Simulation summary

At the rev-vdW-DF2 level, the reaction Hf(N(CH3)2)2(NH2)(Cp)* → Hf(N(CH3)2)2(Cp)* + NH2* on Hf/N-terminated HfN(100) shows a TS Hf···N distance (bond cleavage) of 3.23 Å, an imaginary frequency of the transition state (magnitude, rigid slab) of 135 cm^-1, a net Bader charge of the adsorbate at the transition state of -0.88 e and a zero-point energy correction to the forward activation energy of -0.04 eV.